First-principles data

Crystal & Space group & System & Theory & Remark & Result \\
\hline
Ni2Si & Pnma & free-standing 0.18 nm thick (010) film, 1 atomic layer, 300 K, current along [001] & RPBE on rescaled r2SCAN geometries & not checked against measurements & ballistic electrical conductance per unit width with a rigid -0.2 eV shift of the Fermi level 2.20 G₀/nm; ballistic electrical conductance per unit width with a rigid -0.1 eV shift of the Fermi level 2.32 G₀/nm; ballistic electrical conductance per unit width with a rigid +0.1 eV shift of the Fermi level 3.09 G₀/nm; ballistic electrical conductance per unit width with a rigid +0.2 eV shift of the Fermi level 3.17 G₀/nm \\
amorphous SiO$_2$ surface with an OH density of 4.1 nm⁻² & - & reaction O-H* + O-HfBr3* → (O)2HfBr2* + HBr (later ligand exchange; following O-H* + HfBr4 → O-HfBr3* + HBr; the grafted Hf is bonded to one O and one OH of the surface), surface cell area 1.45 nm² & RPBE//r2SCAN+rVV10 & r2SCAN+rVV10 missed its lab check on barriers; one patch of a glass that a learned potential made & ΔE‡ 0.81 eV; backward barrier from the adsorbed products 0.28 eV; max(E$_j$ − E$_i$) over all states i and later states j of the reaction path, including the desorbed state 0.81 eV \\
complexation equilibrium [Cu(C$_6$H$_4$O$_2$)(H$_2$O)$_2$](aq) + C$_6$H$_4$O$_2$²⁻(aq) ⇌ [Cu(C$_6$H$_4$O$_2$)$_2$]²⁻(aq) + 2 H$_2$O & - & ligand, in any protonation state: catecholate & PBE0-D3(BJ)/SMD//B3LYP-D4 with 12 explicit outer waters & the same calculation in ωB97M-V/SMD missed its lab check; the method's mean absolute error on like measurements is 2.2 log units; a ligand is largely a radical, so the oxidation state is only formal & log K for binding at 25 °C 15.3 \\
quartz-type GeO$_2$ & - & B$_\text{O}$ & DD-RSH-CAM & a charge may not be stable; the host's gap may be too wide & (3−/−) level relative to the valence band maximum 8.65 eV; (3−/−) level's depth below the conduction band minimum 0.01 eV \\
sinoite (Si$_2$ON$_2$) & - & Cr$_\text{Si}$ & HSE06 hybrid DFT & - & r$_{min}$(Cr–O), charge state q = +1 1.69 Å; off-center distance of the Cr dopant, charge state +1 0.04 Å; r$_{min}$(Cr–O), charge state q = 0 1.72 Å; off-center distance of the Cr dopant, charge state 0 0.11 Å; r$_{min}$(Cr–O), charge state q = -1 1.83 Å; off-center distance of the Cr dopant, charge state -1 0.21 Å \\
vapor-phase conversion of MoCl$_5$ and Si$_2$H$_6$ into MoHCl$_4$ and SiH$_3$SiH$_2$Cl by exchange of ligands & - & - & transition-state theory with Eckart tunneling on ωB97M-V//ωB97X-D3(BJ) & not checked against measurements & log₁₀ reaction probability per collision (100 °C, high-pressure limit) -12.1; log₁₀ reaction probability per collision (200 °C, high-pressure limit) -10.7; log₁₀ reaction probability per collision (300 °C, high-pressure limit) -9.8; log₁₀ reaction probability per collision (400 °C, high-pressure limit) -9.1 \\
zinc-blende Si$_{0.5}$Ge$_{0.5}$ & - & Ge$_\text{i}$, ordered alloy, lowest-energy configuration for each charge state & DD-r2SCAN & the same atoms are lower as another defect; not checked against measurements & (0/2+) level relative to the valence band maximum 0.45 eV; d(E$_T$ − E$_V$)/dp, +2/0 level -6 meV/GPa; pressure coefficient of the depth of the (+2/0) charge transition level below the conduction band edge -11 meV/GPa \\
SiCl$_4$ on the bare aluminum (111) surface & - & 0.91 intact molecules per nm² & r2SCAN+rVV10 & at best metastable, as a reacted form is lower in r2SCAN+rVV10 & surface deformation energy 0.00 eV; deformation energy of the adsorbate 0.00 eV; adsorbate-surface interaction energy relative to the deformed fragments -0.36 eV; non-local van der Waals contribution to the adsorption energy -0.25 eV; zero-point energy change upon adsorption (ΔZPE) 0.00 eV; highest adsorbate harmonic frequency 615 1/cm \\
amorphous In-Zn oxide (In:Zn = 5:1) & - & In atom (bonded to 5 O; to 4 O without the defect; 3.18 Å from the defect) at interstitial H (charge -1; as H on metal; nearest metals In at 1.9 Å, In at 2.3 Å, Zn at 2.6 Å, Zn at 2.9 Å and In at 3.2 Å) & HSE06 on r2SCAN geometries & such values missed their lab check, which had only other elements; a learned potential made the glass; usually not the lowest form at this charge & C_Q (e²qQ/h) of ¹¹⁵In 124 MHz \\
HfCl$_4$ adsorbed on Mo(110)-(2×1)-O with 0.5 ML O in threefold hollows & - & 0.89 intact molecules per nm² & r2SCAN+rVV10 & at best metastable, as a reacted form is lower in r2SCAN+rVV10 & q$_{ads}$ (Bader, net) 0.05 e; ΔΦ 0.49 eV \\
gaseous InMe3(SMe2) & - & name: (dimethyl sulfide)trimethylindium & ωB97M-V//ωB97X-D3(BJ) & not checked against measurements; the ion is at best metastable & vertical electron detachment energy of the weakly bound anionic fragment complex 1.13 eV \\
aqueous [MoF3(OH)2(H2O)]⁻ & - & distorted octahedral, triplet & ωB97M-V/SMD//B3LYP-D4 with no outer waters & - & HOMO energy level (E$_{HOMO}$) -7.915 eV; E$_{LUMO}$ (possibly a diffuse state) 0.496 eV; solvation energy ΔE$_{solv}$ in implicit solvent -309.6 kJ mol⁻¹; dipole moment about the center of mass 5.60 D \\
gaseous WOI & - & 10 Pa in N$_2$ carrier gas at 100 Pa & unimolecular rate theory on r2SCAN-D4//PBE0-D3(BJ) & the same calculation in ωB97M-V missed its lab check on main-group rates; spin-orbit coupling is treated only roughly; a ground state's spin is unsure & log10(k$_{max}$ / s⁻¹) for total one-step unimolecular decomposition at 100 °C, with k$_{max}$ an upper bound -38.3; log10(k$_{max}$ / s⁻¹) for total one-step unimolecular decomposition at 200 °C, with k$_{max}$ an upper bound -28.2; log10(k$_{max}$ / s⁻¹) for total one-step unimolecular decomposition at 300 °C, with k$_{max}$ an upper bound -21.7; log10(k$_{max}$ / s⁻¹) for total one-step unimolecular decomposition at 400 °C, with k$_{max}$ an upper bound -17.1 \\
gaseous SnH2F2 & - & name: difluorodihydridotin & ωB97M-V//ωB97X-D3(BJ) & - & H 1s character of the orbital vacated on vertical ionization 50 %; F 2p character of the orbital vacated on vertical ionization 32 %; Sn 5p character of the orbital vacated on vertical ionization 14 %; root-mean-square orbital radius r$_{rms}$ of the electron removed by vertical ionization 1.9 Å \\
Ru substituting for W in free-standing monolayer 2H-WS$_2$ & - & - & dielectric-dependent range-separated hybrid r2SCAN & such values missed their lab check & (−/0) level relative to the valence band maximum 2.46 eV; (−/0) level's depth below the conduction band minimum 0.47 eV; position of the 0/-1 defect transition level relative to E$_{vac}$ -3.97 eV \\
freestanding (111)-oriented monoclinic ZrO$_2$ (P21/c) thin film with a thickness of 5 cation layers & - & double-sided H$_2$O adsorption, 6 per side per 49 Å² cell & one-shot HSE06 on r2SCAN+rVV10 orbitals and geometries & not checked against measurements & total energy referenced to the bulk monoclinic (P21/c) crystal and isolated H$_2$O molecules at T = 0 K -136.4 meV per cation \\
amorphous oxide of Ga and Zn in the atomic ratio 1:5 & - & Ga atom (bonded to 4 O; 3.99 Å from the defect) at an O vacancy holding one H (charge -1; as H on metal; the missing O was bonded to 1 Ga and 3 Zn; nearest metals Zn at 1.4 Å, Zn at 1.9 Å, Zn at 2.0 Å, Ga at 2.3 Å and Zn at 3.3 Å) & LAK on r2SCAN geometries & such values missed their lab check; a learned potential made the glass; it may ionize in a larger cell; metals trap two of the electrons, and in HSE06 such forms are almost never as stable as charge +1 & NQCC C_Q for Ga-71 29.2 MHz \\
amorphous Ga-Zn oxide (Ga:Zn = 1:2) & - & metal with a share of the trapped electrons at interstitial H (charge -1; with two electrons trapped on metals) & LAK ΔSCF on r2SCAN geometries & not checked against measurements; a learned potential made the glass; some sites may ionize in a larger cell; some sites include a lasting rearrangement of the glass; most sites are probably less stable than at charge +1 & 1-standard-deviation spread of the Ga 2p XPS chemical shift over the 5 sites at which that atom is gallium 0.25 eV; 1-standard-deviation spread of the Zn 2p XPS chemical shift over the 9 sites at which that atom is zinc 0.27 eV \\
sphalerite ZnTe & - & W$_\text{Zn}$ & r2SCAN+rVV10 & this charge state isn't settled & r$_{min}$(W–Te), charge state q = +1 2.66 Å; off-center distance of the W dopant, charge state +1 0.09 Å; r$_{min}$(W–Te), charge state q = 0 2.63 Å; off-center distance of the W dopant, charge state 0 0.03 Å \\
bare RuAl (110) substrate & - & O atom (bonded to H and C, and to Ru of the surface) of intact adsorbed EtCOOH, surface coverage 1.00 nm⁻² & RPBE ΔSCF on r2SCAN+rVV10 geometries & its lab check passed, but had no case like this & O 1s BE (vs. E$_F$, one-point calibration to experiment) 533.17 eV \\
ordered Hf$_{0.5}$Zr$_{0.5}$O$_2$ & Pc, No. 7 & Al$_\text{Hf}$-Va$_\text{O}$, ordered alloy, lowest-energy configuration for each charge state & HSE06 hybrid DFT & the supercell may bias an open shell's anisotropy; not checked against measurements & lowest eigenvalue of the elastic dipole tensor in charge state 0 (positive for lattice expansion) -16.3 eV; second-largest principal component of the elastic dipole tensor for charge state 0 (positive if the defect expands the lattice) -10.6 eV; highest principal component of the elastic dipole tensor, P$_{max}$ (charge state 0, positive for expansion of the host) -1.8 eV \\
the gas-phase reaction TaOF3 → TaOF2 + F & - & - & a collision-limit estimate on r2SCAN-D4//PBE0-D3(BJ) & not checked against measurements & upper bound on log10(k∞/s⁻¹) at 200 °C -51.7; upper bound on log10(k∞/s⁻¹) at 300 °C -39.6; upper bound on log10(k∞/s⁻¹) at 400 °C -31.1 \\
CO adsorbed on Al-terminated θ-CuAl2(001) & - & - & rev-vdW-DF2 & - & adsorption-induced change in zero-point energy 0.04 eV; total net Bader charge summed over the adsorbate atoms -2.55 e; ΔΦ$_{ads}$ at an area of 1.46 nm² per adsorbate 0.09 eV; largest harmonic frequency of the adsorbed species 800 1/cm \\
SrAg & Pnma, No. 62 & r2SCAN-optimized geometry with lattice parameters b < c < a & r2SCAN + Boltzmann transport with a constant mean free path & this method missed its lab check; the bands' parts of the mean Hall coefficient nearly cancel, so unequal scattering could change even its sign & apparent carrier density 1/(e·abs(⟨R$_H$⟩)) at 295 K 8.37 ×10²² cm⁻³; Hall mobility at 295 K divided by the mean free path in nm 0.340 cm²/(V s) \\